First-principles data

* rutile (titanium(IV) oxide), point defect Mn_{Ti}, charge -2, spin 5/2, about D2h symmetry, nucleus: Ti with 6 O at 1.87 to 1.99 Å, 3.56 Å from the atom with the most spin, mean of 4 alike: DD-PBE0 on HSE06 geometries (remark: hardly checked against measurements for such a metal) ⁴⁷Ti isotropic hyperfine coupling constant 0.36 MHz, A_dip(⁴⁷Ti) (A∥ = A_iso + 2A_dip) -0.15 MHz
* tetragonal SrTiO3 [I4/mcm], Pd on Ti's site, charge -1, spin 1/2, about C1 symmetry, nucleus: Ti with 6 O at 1.80 to 2.06 Å, 3.91 Å from the atom with the most spin: r²SCAN on HSE06 geometries (remark: hardly checked against measurements for such a metal; some of the distortion may be the host's own; in a test radical the isotropic part was over 25% off the all-electron value) ⁴⁷Ti isotropic hyperfine coupling constant -11.9 MHz, A_dip(⁴⁷Ti) (A∥ = A_iso + 2A_dip) -1.69 MHz